Crystal & Method & VBO (KI relative to RhF3) [eV] & CBO (KI relative to RhF3) [eV] \\
\hline
rhombohedral RhF3(10-14) covered by B1 KI(110) & r²SCAN+rVV10 with HSE06 band edges & 0.756 & 2.26 \\